Calculated properties

Compound; Symmetry; Case; Method; Remark; Result
amorphous indium-zinc oxide (5:1 In:Zn); -; In atom (bonded to 5 O at 2.08 to 2.22 Å) (the higher in coupling of 2 such), defect-free, quenched sample 5; LAK on r2SCAN geometries; "such values missed their lab check, which had only other elements; a learned potential made the glass"; indium-115 quadrupolar coupling C_Q 268 MHz
amorphous indium-gallium oxide (2:1 In:Ga); -; "Ga atom (bonded to 5 O; to 4 O without the defect; 2.42 Å from the defect) at interstitial H (charge -1; as a hydroxyl; nearest metals In at 2.4 Å, Ga at 2.4 Å, In at 2.6 Å, In at 2.6 Å and In at 3.1 Å)"; HSE06 on r2SCAN geometries; "such values missed their lab check; a learned potential made the glass; metals trap two of the electrons, and in HSE06 such forms are almost never as stable as charge +1; includes a lasting rearrangement of the glass"; ⁷¹Ga quadrupolar coupling constant C_Q 18.9 MHz
bare SnO2(110) in the rutile structure; -; ordered monolayer of the phosphonic acid C11H25O3P (R-PO(OH)2 → RPO3H* + H*, R = undecyl, H* on a surface anion); optB88-vdW on rev-vdW-DF2 geometries; "not checked against measurements; sensitive to the slab's thickness; a small difference, which magnifies errors; at one density or more, not every molecule is bonded to the surface; at one density or more, a proton has passed between the heads, so the equation gives their average form"; differential reaction energy per molecule from 3.11 to 4.66 molecules/nm² (negative = favorable) -2.5 eV
rutile GeO2; P42/mnm; C on O's site, charge -1, 1 unpaired electron, no free-carrier scattering, averaged over directions; HSE06 (partly with r2SCAN force constants) + T-matrix and Boltzmann transport; "the same calculation in r2SCAN missed its lab check on dopants that give free carriers; the defect's scattering is probably a little low; leaves out scattering by the defect's spin or reorientation"; "phonon thermal conductivity at room temperature and a defect density of 1 × 10¹⁷ cm⁻³ 52.5 W/(m K); phonon thermal conductivity at room temperature and a defect density of 1 × 10¹⁸ cm⁻³ 52.4 W/(m K); 300 K lattice thermal conductivity at a defect density of 1E19 cm-3 52.0 W/(m K); phononic thermal conductivity at room temperature with 1 × 10²⁰ defects per cubic centimeter 48.2 W/(m K); 300 K lattice thermal conductivity at a defect density of 1E21 cm-3 33.2 W/(m K)"
GeAsSe; Pnna, orthorhombic; Bi_Se defect, in the growth that favours it most, with chemical potentials relative to the elements of -0.35 eV for Bi and -0.5 eV for Se; r2SCAN+rVV10 with HSE06 band edges; "not converged with the cell's size; the defect may not keep this charge in a larger cell; not checked against measurements"; formation energy at the VBM for charge state +2 0.95 eV
α-Ge; -; Co_Ge defect, at the measured lattice, charge -1, spin 1, about C3v symmetry, nucleus: Ge with 4 Ge at 2.44 to 2.46 Å, 3.98 Å from the atom with the most spin, mean of 6 alike; PBEsol on HSE06 geometries; "a mean over unlike nuclei or directions; sensitive to the k-mesh"; atomic spin population (Voronoi partitioning) 0.024 electrons
NH3* → NH2* + H* on I-precovered Al/Co-terminated CoAl(110) (3.3 I/nm²); -; 0.91 nm² cell; harmonic transition-state theory on optB88-vdW//rev-vdW-DF2; "the same calculation in rev-vdW-DF2 missed its lab check on clean surfaces' barriers; any barrier to entering the layer is left out"; log10 of the reactive sticking probability at 300 °C, assuming no blocking by the layer -1.8
zinc-blende InP; F-43m; S on P's site next to interstitial H, charge 0; r2SCAN meta-GGA; "such values missed their lab check, which had only other elements; one k-point can split like atoms by about 0.3 eV"; "defect-induced change in the 3d binding energy of one indium atom 0.6 Å from the center of the defect (initial-state model, relative to the perfect crystal) -0.33 eV; initial-state P 2p core-level binding-energy shift relative to the perfect crystal, averaged over 3 atoms 2.6 Å from the defect center -0.14 eV; initial-state In 3d core-level binding-energy shift relative to the perfect crystal, averaged over 3 atoms 4.1 Å from the defect center -0.12 eV; initial-state In 3d core-level binding-energy shift relative to the perfect crystal, averaged over 3 atoms 4.2 Å from the defect center 0.37 eV; phosphorus 2p initial-state chemical shift in binding energy, referenced to the perfect lattice and averaged over the 3 atoms in the lower-valued of 2 distinct sets lying 4.9 Å from the centre of the defect -0.12 eV; P 2p BE(defective) − BE(pristine), initial state only, single atom, higher-valued of 2 kinds of site at 4.9 Å from the defect centre 0.08 eV"
InAl3As4; P-43m; Cd on In's site, an ordered alloy; HSE06 hybrid DFT; "may be too deep; not checked against measurements"; "(−1/0) defect level above the top of the valence band 0.28 eV; (−1/0) defect level below the bottom of the conduction band 1.87 eV"
H elimination from adsorbed Si2H6 to adsorbed SiH3SiH2 on Si-terminated IrSi(011) (lattice axes b < a < c) carrying 8.9 Cl/nm²; -; 1.57 nm² cell; rev-vdW-DF2; not checked against measurements; reaction energy at infinite separation of the adsorbed species -1.59 eV
polar orthorhombic Hf0.5Zr0.5O2 (space group Pca2_1) with 3.12% of the cations replaced by Mg and 6.25% by Ta; -; stress-free, one quasi-random Zr15Hf14Ta2MgO64 cell; DFT (PBEsol); not checked against measurements; "Hill bulk modulus, B_H 208 GPa; Hill-averaged shear modulus 106 GPa"
amorphous TiSi2O6 with one added Rh atom; -; Fermi level at mid-gap; PBEsol on r2SCAN geometries; "not checked against measurements; a learned potential made the glass; this method may prefer other sites"; ground-state charge state 1 e
loss of one I atom from adsorbed Al(CH3)I2 to the Mo(110) surface, leaving Al(CH3)I* and I*; -; -; rev-vdW-DF2; "this method missed its lab check; a bond is so stretched that an adsorbate may be little more than its pieces; a pose with a barely broken bond is lower"; energy barrier for the surface reaction from the adsorbed initial state 0.16 eV
orthorhombic (Pca2_1) Hf0.5Zr0.5O2(001) ferroelectric capacitor with Ti-terminated TiN(111) electrodes at zero bias; -; 8 cation planes thick, ordered alloy, rock-salt TiN strained to fit the film, abrupt single-domain model, polarization counted from cubic fluorite, with Ta in place of all the outermost cations and 1/2 O added for each outermost cation at its top interface, polarized away from the top interface; r2SCAN+rVV10; "not checked against measurements; the film became distorted at an interface; the reference film became distorted at an interface"; change in conduction band offset at the top electrode relative to the stoichiometric interface 0.38 eV
transition state for conversion of ReF6 and H2O2 into Re(OOH)F5 and HF by homogeneous vapor-phase protonolysis; -; doublet path; ωB97X-D3(BJ); -; "r(Re–F) for the bond being broken 2.23 angstrom; Re-F Mayer bond order (breaking bond) 0.41; r(H–O) for the bond being broken 1.37 angstrom; H-O Mayer bond order (breaking bond) 0.27; forming Re–O bond length 2.04 angstrom; Mayer bond order of the forming Re-O bond 0.85"
β-Si3N4; -; Rh_i defect, charge 0, spin 1/2, about C1 symmetry, nucleus: N with 3 Si at 1.74 to 1.76 Å and 1 Rh at 2.43 Å, 2.43 Å from the atom with the most spin; HSE06 hybrid DFT; -; "¹⁴N principal hyperfine coupling constant (smallest in magnitude) 1.88 MHz; ¹⁴N principal hyperfine coupling constant (middle by magnitude) 2.04 MHz; largest-magnitude principal value of the ¹⁴N hyperfine tensor 5.32 MHz; core-polarization contribution to the ¹⁴N isotropic hyperfine coupling constant -0.70 MHz"
amorphous form of InGaZnO4; -; "O atom (neighbours Zn at 1.93 Å (which has 5 O), In at 2.09 Å (5 O), In at 2.12 Å (4 O), Zn at 2.36 Å (4 O); 4.39 Å from the defect) at an O vacancy holding one H (charge 0; as H on metal; the missing O was bonded to 3 In; nearest metals In at 2.0 Å, In at 2.2 Å, In at 2.3 Å, Zn at 3.1 Å and In at 3.1 Å)"; r2SCAN meta-GGA; "a learned potential made the glass; the structure isn't a minimum in HSE06; it may ionize in a larger cell; this form is never the stable one in HSE06"; "s-like net spin within the atom's PAW radius 0.006 electrons; l = 1 projected spin population in the atom's PAW augmentation sphere 0.050 electrons"
CHCH2NH2* → CCH2NH2* + H* on Co/Si-terminated CoSi2(110); -; -; optB88-vdW//rev-vdW-DF2; not checked against measurements; reaction energy at infinite separation of the adsorbed species 0.82 eV
pristine MgO(100); -; "surface Mg atom (bonded to 5 O; 2.2 Å below the adsorbate-free surface's top heavy atom) beside intact adsorbed SiHCl3, coverage 0.71 per nm²"; HSE06 ΔSCF on r2SCAN+rVV10 geometries; "its lab check passed, but had no case like this; its calibration, in a metal, may not carry over; a bond of the surface opens"; Mg 2p3/2 core ionization energy (relative to the vacuum level of the surface with no adsorbate, calibrated using one experimental peak) 53.63 eV
amorphous indium-gallium oxide (1:1 In:Ga); -; "In atom (with a share of the trapped electrons; neighbours O at 2.12, 2.20, 2.25, 2.40 and 2.59 Å; nearest metal In at 2.70 Å; 2.92 Å from the defect) at interstitial H (charge -1; as a hydroxyl; nearest metals Ga at 2.3 Å, Ga at 2.6 Å, In at 2.6 Å, In at 2.9 Å and Ga at 3.1 Å)"; HSE06 ΔSCF on r2SCAN geometries; "not checked against measurements; a learned potential made the glass; metals trap two of the electrons, and in HSE06 such forms are almost never as stable as charge +1; includes a lasting rearrangement of the glass; without the cell's charged background, about 0.2 eV higher per unit of positive charge"; ΔBE(In 3d) relative to the In mean in the defect-free film -0.07 eV
ZrHfO4; Pc, monoclinic; Ge_Hf defect, net spin 0 μB at charge 0 and 1 μB at charge -1; HSE06 hybrid DFT; "one charge is never the lowest (negative U); such energies were too low in their lab check"; vertical excitation energy from the defect level to the CBM, initial charge state -1 3.28 eV
amorphous gallium-zinc oxide (1:1 Ga:Zn); -; O atom (neighbours Ga at 1.83 Å (which has 4 O), Ga at 1.90 Å (4 O), Ga at 1.93 Å (5 O)), defect-free, quenched sample 7, 1 eV broadening, energy scale calibrated to ZnO's measured peak; LAK with a full core hole on r2SCAN geometries; "such values missed their lab check; a learned potential made the glass"; "rising-edge energy at 0.25 Mb in the O K-edge absorption spectrum 532.87 eV; centre of gravity of the oxygen K-edge X-ray absorption spectrum over 528–548 eV 538.65 eV; location of the 1st of 3 maxima in the O K-edge absorption cross-section 534.4 eV; O K-edge absorption peak energy (2nd of 3 peaks) 536.4 eV; O K-edge XANES peak position (peak 3 of 3) 539.1 eV"
gaseous Ga(C5Me5)Me; -; name: methyl(pentamethylcyclopentadienyl)gallium; binary-encounter-Bethe (BEB) theory on G0W0 levels//ωB97X-D3(BJ); not checked against measurements; "Maxwellian electron-impact ionization rate coefficient at T_e = 2 eV 2.2e-15 m³/s; Maxwellian electron-impact ionization rate coefficient at T_e = 3 eV 1.2e-14 m³/s; Maxwellian electron-impact ionization rate coefficient at T_e = 5 eV 5.8e-14 m³/s; Maxwellian electron-impact ionization rate coefficient at T_e = 10 eV 2.6e-13 m³/s"
Cd-substituted 3C-SiC (F-43m) at a doping level of 1.5×10²¹ atoms/cm³ (3.12% of C lattice positions); -; periodic array of neutral dopants, at the undoped r2SCAN lattice, site symmetry -43m; r2SCAN meta-GGA; not checked against measurements; "average distance from Cd to its nearest neighbors 2.288 angstrom; magnitude of the Cd off-centring from the lattice site 0.00 angstrom; mag. moment/dopant 2.17 μ_B; mean bond distance between the atom to be replaced and its first neighbours in the perfect host crystal 1.887 angstrom"